Calculated properties

Calculations on Ti on Hf's site next to interstitial H in HfSiO4 in I41/amd (charge 0, C1 symmetry, local vibrational mode: the highest of 3, mainly a stretch of O-H) with r²SCAN (remark: the neighbours' giving way would lower it by roughly 2%) yield a v = 0 → 1 transition wavenumber in this mode's one-dimensional anharmonic potential of 3173 cm^-1, a first overtone ν_02 (anharmonic) of 6099 cm^-1, an anharmonic fundamental wavenumber with deuterium substituted for hydrogen of 2356 cm^-1, a frequency ratio r = ω_H/ω_D including anharmonicity of 1.347 and a relative anharmonic correction to the harmonic frequency of -6.7 %.
With r²SCAN, we obtain for B on Be's site next to interstitial H in wurtzite BeO in P63mc (charge 0, Cs symmetry, local vibrational mode: the highest of 3, mainly a stretch of B-H) (remark: the neighbours' giving way would lower it by roughly 1%) a v = 0 → 1 transition wavenumber in this mode's one-dimensional anharmonic potential of 2952 cm^-1, a first overtone ν_02 (anharmonic) of 5850 cm^-1, an anharmonic fundamental wavenumber with deuterium substituted for hydrogen of 2163 cm^-1, a frequency ratio r = ω_H/ω_D including anharmonicity of 1.365 and a relative anharmonic correction to the harmonic frequency of -1.8 %.
With r²SCAN, we obtain for the (V_Zn–H_i) defect complex in zinc-blende ZnS in #216 (charge -1, C3v symmetry, local vibrational mode: the highest of 3, mainly a stretch of S-H) a v = 0 → 1 transition wavenumber in this mode's one-dimensional anharmonic potential of 2359 cm^-1, a first overtone ν_02 (anharmonic) of 4571 cm^-1, an anharmonic fundamental wavenumber with deuterium substituted for hydrogen of 1724 cm^-1, a frequency ratio r = ω_H/ω_D including anharmonicity of 1.369 and a relative anharmonic correction to the harmonic frequency of -5.6 %.